Simulation summary

- amorphous In-Ga oxide (In:Ga = 2:1), O atom (neighbours In at 2.16 Å (which has 5 O), In at 2.17 Å (5 O), In at 2.21 Å (5 O), In at 2.31 Å (6 O); 2.88 Å from the defect) at an O vacancy holding two H (charge 0; as two H on metals; the missing O was bonded to 4 In; nearest metals In at 2.2 Å, In at 2.2 Å, In at 2.3 Å, In at 2.4 Å and Ga at 3.7 Å): HSE06 on r²SCAN geometries (remark: such values missed their lab check; a learned potential made the glass) quadrupole coupling C_Q of ¹⁷O -3.24 MHz, field-gradient asymmetry η 0.67
- In-Ga-O in the amorphous phase (In:Ga at. ratio 1:2), O atom (bonded to 2 In and 1 Ga; 3.46 Å from the defect) at an O vacancy holding one H (charge -1; as H on metal; the missing O was bonded to 1 In and 2 Ga; nearest metals Ga at 1.7 Å, Ga at 1.9 Å, In at 2.2 Å, In at 3.2 Å and Ga at 3.5 Å): LAK on r²SCAN geometries (remark: such values missed their lab check; a learned potential made the glass; the structure isn't a minimum in HSE06; metals trap two of the electrons, and in HSE06 such forms are almost never as stable as charge +1) quadrupole coupling C_Q of ¹⁷O 4.82 MHz